Experimentally, Si0.5Ge0.5 (alloy, amorphous) has an optical gap of 1.45 eV (film, hydrogenated a-Si,Ge:H, about 50 at.% Ge, glow discharge, Tauc plot). At the GGA-PBE level, SiGe in Pmma shows a theoretical bandgap of 0.4 eV.
According to GGA-PBE, PbGeCSi in P3m1 has a theoretical bandgap of 0.0 eV.